Calculated properties

Crystal, Space group, Theory, Result
CuFeO3, "R-3, #148", r²SCAN+U, elastic constant (C15) -3.5 GPa
RbSrCoH6, "F-43m, #216", r²SCAN, highest NQR line (H) 0.051 MHz
HfTa4Mn5, "P4/mmm, #123", r²SCAN, volume 14 Å³ per atom
Ti3Nb3Ir2, R32, r²SCAN, states at the Fermi level 0.60 per eV per atom
PdSiS3, C2/m, r²SCAN+rVV10, bulk over shear modulus 2.12; longitudinal sound speed 3.52 km/s; transverse sound speed 1.90 km/s; mean sound speed 2.12 km/s; Debye temperature 230 K; minimum lattice thermal conductivity 0.54 W/(m K)
Co7B3, P63mc, r²SCAN, shear modulus 111 GPa; Young's modulus 291 GPa; Poisson ratio 0.31; density 8.22 g/cm³; hydrostatic bulk modulus 252 GPa; universal anisotropy index 0.06
Ca2Cu3AlSi4, "P-4m2, #115", r²SCAN, volume 16 Å³ per atom
Ti5Ru3, "P4/mmm, #123", r²SCAN, unscreened plasma energy of free electrons 3.91 eV; least unscreened plasma energy over polarisations 2.08 eV; lowest plasmon 10.35 eV; sunlight absorbed by an opaque piece 42 %; daylight through a 10 nm film 12 %; width of hyperbolic range 0.00 eV